Calculated properties

crystal & space group & theory & average electron effective mass [m_e] \\
\hline
rhombohedral C₆H₁₄Cl₆N₂Pt & R3̄m & r²SCAN+rVV10 & 7.30 \\